Computed values

| formula | symmetry | system | functional | remark | result |
|---|---|---|---|---|---|
| gas-phase reaction WCl5 + Si(OH)(CH3)(OSiH3)2 → W(OSi(CH3)(OSiH3)2)Cl4 + HCl | - | second reactant: a molecular model of a silanol beside a methyl; surface modeled: a low-k organosilicate | ωB97M-V//ωB97X-D3(BJ) | - | Eckart tunneling correction factor for the highest transition state at 100 °C 1; Eckart tunneling correction factor for the highest transition state at 200 °C 1; Eckart tunneling correction factor for the highest transition state at 300 °C 1; Eckart tunneling correction factor for the highest transition state at 400 °C 1 |
| ZrPd | Cmcm, orthorhombic | geometry optimized at the r²SCAN level, axis convention a < c < b | r2SCAN+SOC + Boltzmann transport with a constant mean free path | the same calculation in r2SCAN missed its lab check; the lattice has imaginary phonons at 295 K in one or more functionals | apparent Hall density at T = 295 K based on the magnitude of the average RH 2.91 ×10²² cm⁻³; carrier Hall mobility normalised to a mean free path of 1 nm at 295 K 1.20 cm²/Vs |
| gaseous SbCl | - | name: antimony monochloride | ωB97M-V//ωB97X-D3(BJ) | - | contribution of antimony 5p atomic orbitals to the molecular orbital that loses an electron on vertical ionization 87 %; contribution of chlorine 3p atomic orbitals to the molecular orbital that loses an electron on vertical ionization 11 %; RMS radius of the orbital vacated by vertical ionization 1.8 Å |
| h-BN | P63/mmc | Ta on B's site | DD-RSH-CAM | - | highest stable charge q 2 e; lowest stable charge state -2 e |
| H interstitial near the amorphous Al2O3/amorphous SiO2 interface | - | d = 5.1 Å from interface 1 into a-SiO2, bonding: 1 O (q = +1), 1 Si (q = -1), EF = VBM of a-Al2O3, reference: molecular H2 | HISS | one site in one model; not checked against measurements | E^f (q = 0) 2.26 eV |
| bare Pt(111) | - | one impact of a neutral 6.8 eV Xe atom, incident at 30° from the normal, on a line that passes 1.18 Å from Pt at the top and 1.58 Å from Pt at the top, slab at 0 K, depths below the host's highest atom, negative above it | r2SCAN molecular dynamics | one trajectory, not a mean | kinetic energy carried by the projectile 123.2 fs into the trajectory 2.22 eV; kinetic energy carried by the projectile 159.2 fs into the trajectory 2.51 eV; kinetic energy carried by the projectile 195.2 fs into the trajectory 2.74 eV; kinetic energy carried by the projectile 225.2 fs into the trajectory 2.75 eV; kinetic energy carried by the projectile 291.2 fs into the trajectory 2.68 eV; kinetic energy carried by the projectile 327.2 fs into the trajectory 2.64 eV |
| Au | Fm-3m | free-standing 0.77 nm diameter [111] nanowire, 19 atoms per repeat | RPBE on rescaled r2SCAN geometries | this method missed its lab check on elements' work functions; partly reconstructed from the ideal cut | work function 4.86 eV |
| interfacial S in the Mo(110)/Al2O3(0001) coincidence interface (alpha polymorph of Al2O3, Al-terminated) | - | 0.77 nm² of interface per solute atom, surface cell ratio 11:4, relative rotation 7.1°, residual Al2O3 strain 2.4% / -3.9% | RPBE | the same calculation in r2SCAN missed its lab check; an idealized interface, with no sites tried inside the Al2O3; the cell's two interfaces act on each other across the thin layer | effect of solute on work of separation, per solute atom, Rice-Wang (positive = cohesion-enhancing, negative = embrittling), Mo-side fracture surface carrying the solute -1.96 eV |
| removal of CH3 from gaseous CH3CCl3 to leave CCl3 | - | parent molecule: 1,1,1-trichloroethane | r2SCAN-D4//ωB97X-D3(BJ) | not checked against measurements | dissociation energy at 0 K 3.25 eV |
| amorphous In-Ga-Zn-O (In:Ga:Zn = 2:1:1) | - | 18 Zn atoms, non-defective cell, melt-quench realization 1 | r²SCAN | such values missed their lab check; a learned potential made the glass | average magnitude of the ⁶⁷Zn quadrupole coupling constant C_Q over all Zn atoms 20.6 MHz; average absolute ⁶⁷Zn NQCC (C_Q) across the 13 sites bonded to 4 O atoms 20.3 MHz; average absolute ⁶⁷Zn NQCC (C_Q) across the 4 sites bonded to 5 O atoms 12.4 MHz |
| hydroxylated α-Al2O3(0001) surface with 15.3 bridging OH groups per nm² | - | Cl atom (in Cl2HHfO; bonded to Hf; accepting an H bond from O; Cl-Hf 2.46 Å) of the adsorbed product of the step O-HfCl3* + H2O → O-HfCl2(OH)* + HCl (earlier: HfCl4 binds at O-H and loses Cl as HCl), adsorbed at a surface density of 0.73 × 10¹⁴ per cm² | PBEsol ΔSCF on r2SCAN+rVV10 geometries | not checked against measurements; the product may have lower forms | Cl 2p3/2 core-level shift with respect to Hf-bound Cl in gaseous HfCl4 -3.54 eV |
| bare CoSi2(111), ending in a Si-Co-Si trilayer | - | Pt atom (bonded to 8 C) of intact adsorbed Pt(MeCp)Me3, coverage 0.91 per nm² | r2SCAN ΔSCF on r2SCAN+rVV10 geometries | not checked against measurements; less sure for a transition metal in a compound | initial-state part of the Pt 4f7/2 shift (relative to Pt bonded to 8 C in gaseous Pt(MeCp)Me3, after adding the adsorbate-free surface's work function) 1.99 eV |
| gaseous Ga(C5Me5)Me | - | name: methyl(pentamethylcyclopentadienyl)gallium | ωB97M-V//ωB97X-D3(BJ) | - | energy of the relaxed cation relative to the cation at the neutral geometry -1.19 eV; energy change on anion relaxation after vertical electron attachment (with structural rearrangement) -0.81 eV |
| gas-phase reaction Sb(OiPr)3 → Sb(OH)(OiPr)2 + propene | - | - | CCSD(T)//PBE0-D3(BJ) | not checked against measurements | enthalpy change of the reaction at 298 K 58.6 kJ/mol |
| reactant complex of the gas-phase oxygen transfer Co(CO)2(NO) + N2O → CoO(CO)2(NO) + N2 | - | in the singlet electronic state | r2SCAN-D4//ωB97X-D3(BJ) | not checked against measurements; spin-contaminated | 298 K enthalpy referenced to the isolated reactants -65.5 kJ/mol |
| bare Cu(111) surface | - | Zr atom (bonded to 4 I, and to 3 Cu of the surface) of intact adsorbed ZrI4, adsorbed at a surface density of 1.14 × 10¹⁴ per cm² | RPBE ΔSCF on r2SCAN+rVV10 geometries | not checked against measurements; less sure for a transition metal in a compound | EB(Zr 3d5/2) + Φ(adsorbate-free surface) − EB(Zr 3d5/2 of Zr bonded to 4 I in gas-phase ZrI4) -3.00 eV |